First-principles data

We ran GFN1-xTB (tight binding) on neutral V_S (site 3 of 3) in trigonal ordered W0.75Mo0.25S0.75Se1.25 (space group P3m1, #156) (supercell size: 36 atoms) (remark: doubtful: it relaxed to a cell whose proportions differ from the given one's by over 8%) and found that its calculated widest gap in the density of states around EF is 0.373 eV and its calculated HOMO-LUMO energy gap ΔEHL is 0.373 eV.
We ran MS-B86bl on a (101)-oriented surface of tetragonal Ti-Cu-Al compound Ti5CuAl4 (space group P4/mmm, #123) (11.1 Å slab) (remark: doubtful: it includes the strain energy of another functional's geometry) and found that its surface formation energy is 2.16 J/m².
We ran PBEsol on Sb_Cu in hexagonal Cu-Sn compound Cu3Sn (space group P6_3/mmc, #194) (site fraction 1/18) (remark: doubtful) and found that its substitutional energy is 1.74 eV.
When a (010)-oriented surface of monoclinic La-Ag-Ga compound La8AgGa2 (space group C2/m, #12) (7.7 Å slab) is calculated with HSE06, the work function φ is 3.01 eV.
When B_C (site 1 of 2) in hexagonal vanadium gallium carbide V4GaC3 (space group P6_3/mmc, #194) (dopant: B, 5.56%) is calculated with PBEsol, the average DOS within approximately ±0.4 eV of the Fermi level is 0.400 states/eV per atom.
We ran r2SCAN+rVV10 on tetragonal ordered Zr0.5Ti1.5Mn (space group P4/mmm, #123) and found that its average DOS within approximately ±0.4 eV of the Fermi level is 1.048 states/eV per atom.
When Li2MoOF5 (space group Cm) is calculated with CAM-B3LYP, the calculated HOMO-LUMO energy gap ΔEHL is 6.865 eV.
We ran r2SCAN on cubic Li-Zr-Rh-Sn compound LiZrRhSn (space group F-43m, #216) and found that its unit cell dimension a is 6.442 Å.
When a (10-10)-oriented surface of hexagonal close-packed barium (3.8 Å slab) is calculated with HSE03 (remark: doubtful: it includes the strain energy of another functional's geometry), the surface formation energy is 0.37 J/m².
We ran AM05+U+SOC on 2H-NbS2 (space group P63/mmc) and found that its average DOS within approximately ±0.4 eV of the Fermi level is 0.725 states/eV per atom.
When Sb_Sn (9-fold site) in monoclinic Ca-Ni-Sn compound Ca3Ni2Sn4 (space group C2/m, #12) (site fraction 1/16) is calculated with PBEsol, the average DOS within approximately ±0.4 eV of the Fermi level is 0.596 states/eV per atom.
We ran HSE06 on neutral V_Te (site 5 of 5) in monoclinic Sn2Ge4SeTe5 (space group Pm, #6) (48-atom supercell, referenced to the pure elements) (remark: doubtful: it includes the strain energy of another functional's geometry) and found that its formation energy is 1.89 eV.